- Bi2CdGa [No. 225]: SevenNet-l3i5 (machine-learned potential) E_f 0.11 eV/atom
- Fe3PtPdNi7 [Fmmm], Fmmm order with 100% unlike pairs: r²SCAN E_f -0.15 eV/atom